ScWMo4 intermetallic in C2/m, no. 12, +2% axial strain in the [001] direction; SG4; calculated band gap: 0.00 eV
lanthanum bismuth arsenide (La2BiAs) in P4/mmm, no. 123; MACE-MPA-0 (machine-learned potential); E_f: -1.25 eV atom⁻¹
Na2O in P63mc; DFT-PBEsol; ΔE relative to R-3m: 11.80 meV atom⁻¹
sodium beryllium arsenide (NaBeAs) in P4/nmm, no. 129; PBE0; calculated direct band gap: 2.759 eV
BaAlInPo4 in I222, no. 23; SOGGA; V/N: 36.4 Å3/atom
Mg6SSeTe4 in P3m1; hybrid DFT (HSE06); calculated direct band gap: 2.655 eV; hole effective mass (harmonic mean over directions): 0.574 m_e
BaGe2 in P-3m1; SG4; DOS near EF (about ±0.2 eV): 0.186 states/eV per atom; mean Fermi velocity ⟨vF⟩: 4.539 10⁵ m/s
rubidium chromium oxide (Rb3CrO4) in I-42m, no. 121; DFT-PBEsol; DOS near EF (about ±0.2 eV): 0.591 states/eV per atom; electron spin polarization in an energy window around EF: 100 %; max. atomic spin moment ms: 0.861 Bohr magnetons